Computed values

V$_{4}$WMo in F$\bar{4}$3m by HSE (remark: without LO-TO splitting) → maximum zone-center phonon frequency (no LO-TO splitting) 462 cm^-1
Li$_{3}$SiF$_{7}$ in Cm by r²SCAN → CBM effective mass 0.72 mₑ
GaTi$_{3}$B$_{4}$ in Pmmm by r2SCAN-L → DOS within ~0.2 eV of E$_{F}$ 0.344 states/eV per atom
La2Pd2SnAs in P-6m2, on the lattice of La2Pd2GeAs by GGA-PBEsol → computed VBM–CBM gap 0.0 eV
PbCaO$_{2}$S in P4mm by MACE-MPA-0 (machine-learned potential) → lowest Γ-point phonon frequency excluding acoustic modes (imaginary reported as negative) 83.98 cm^-1
Zn$_{2}$KCsP$_{2}$ in P$\bar{3}$m1 by PET-OMat-S (machine-learned potential) → bulk modulus B 35 GPa
PtZrO$_{4}$ in I4$_{1}$md by r²SCAN → lowest Γ-point phonon frequency excluding acoustic modes (imaginary reported as negative) 92.55 cm^-1
MgGeZn2S2O2 in Pmm2 by HSE → crystal density 3.599 g/cm3, average nearest-neighbor distance 2.115 Å, a 3.470 Å, unit-cell parameter b 7.827 Å, c 5.501 Å, O–neighbour distance averaged over the 4 closest atoms 2.082 Å